cubic ScZrRhCu [F-43m, no. 216] (+1.5% isotropic strain within the (001) plane) was studied in vdW-DF3-opt2, where its average volume per atom equals 17.1 Å^3/atom. Nb3Au2 [I4/mmm] (+3% uniaxial strain along [100]) was studied in DFT (r2SCAN), where its DOS near EF (about ±0.2 eV) equals 0.647 states/eV per atom, its ΔE vs. the undeformed cell equals 6.338 meV/atom and its stress along the uniaxial loading direction (positive for tension) equals 3.667 GPa. monoclinic Mg2Hf2As3P [Pm, no. 6] was studied in DFT (PBEsol), where its DOS near EF (about ±0.4 eV) equals 0.203 states/eV per atom, its Hill-averaged shear modulus GH equals 46.86 GPa, its E_VRH equals 119.3 GPa, its maximum phonon frequency at Γ (simulation cell) equals 280.9 cm^-1, its E_mix (ref. MgHfAs2 and MgHfP2, both R-3m) equals 2.830 meV/atom and its ν_VRH equals 0.273. orthorhombic NaSnBr3 [Cmc2_1, no. 36] (+1.5% isotropic strain within the (010) plane) was studied in rVV10, where its calculated energy band gap equals 2.15 eV. Within DFT (LDA), rhombohedral ordered CsI2.5Cl0.5 [R-3m, no. 166] is found to have a maximum phonon frequency at Γ (simulation cell) of 209.0 cm^-1 and an E_mix (ref. CsCl3 and CsI3, both R-3m) of 53.46 meV/atom. As measured, AlSb (F-43m) has a band gap of 1.6 eV (300 K). Within evGW0@r²SCAN, AlSb is found to have a calculated energy band gap of 1.99 eV. BeAl2Te3Se [P1] (+1.5% uniaxial strain along [100]) was studied in DFT (PBEsol), where its average volume per atom equals 26.7 Å^3/atom. orthorhombic AgNbWAl9 [Fmm2, no. 42] was studied in DFT (PBEsol) (remark: without LO-TO splitting), where its highest optical phonon frequency at Γ equals 365 cm^-1.